First-principles data

Task: estimate the PBEsol result for the point defect Cu_Ni in hexagonal SrNi2Ge (P63/mmc, No. 194) (substitution level 1/16).
Answer: near-Fermi-level density of states (DOS, window half-width ≈ 0.4 eV) 0.599 states/eV per atom

Task: estimate the r2SCAN result for the (110) tetragonal Ti5Co4Cu surface (P4/mmm, No. 123) (8.3 Å slab) (remark: doubtful).
Answer: surface energy 2.2 J/m^2

Task: estimate the r2SCAN result for the neutral point defect V_Ir (4-fold site) in tetragonal Y2Ir3PtSi4 (P-4m2, No. 115) (periodic cell with 30 atoms).
Answer: mean outward NN displacement Δr around the defect -0.008 Å and largest displacement magnitude among host-lattice atoms 0.070 Å

Task: estimate the HSE06 result for the neutral point defect V_Si in tetragonal Nb5Fe4Si4 (I4/m, No. 87) (26-site supercell, all Δμ = 0 relative to the elemental phases) (remark: doubtful: it includes the strain energy of another functional's geometry).
Answer: ΔE_f -5.6 eV

Task: estimate the HSE06 result for the (010) monoclinic Ag2In2GeO6 surface (C2/m, No. 12) (9.5 Å slab).
Answer: E_vac − E_VBM 5.3 eV

Q: What does LDA give for the point defect Cd_Mg (next to 3 Ca, 1 Mg and 12 Zn) in monoclinic CaMg3Zn8 (Cm, No. 8) (substitution level 1/9)?
A: The near-Fermi-level density of states (DOS, window half-width ≈ 0.4 eV) is 0.305 states/eV per atom.

Task: estimate the MVS result for the point defect Sb_Bi in tetragonal FeBi2O6 (P42/mnm, No. 136) (substitution level 1/8).
Answer: near-Fermi-level density of states (DOS, window half-width ≈ 0.4 eV) 0.269 states/eV per atom, spin polarization near E_F 6.37 %, cell spin magnetic moment 15.14 μ_B and largest atomic spin magnetic moment 3.604 μ_B

Task: estimate the LDA result for the (0001) trigonal Mo2Cr surface (P-3m1, No. 164) (5.3 Å slab).
Answer: computed electronic band gap 0.0 eV